Calculations on TaNb₂Mo₃ (P2/m) with r²SCAN+SOC yield a volume per atom of 17 Å³/atom.
Calculations on Ba₂Mg₂Al (C2/m) with hybrid DFT (HSE06) yield a volume per atom of 36 Å³/atom.
With hybrid DFT (HSE06), we obtain for Ga₅N₂P₃ (R3m) a volume per atom of 17 Å³/atom.
With BEEF-vdW, we obtain for Ag2ScAlO4 (P-3m1) (1 + 1 superlattice) a volume per atom of 13 Å³/atom.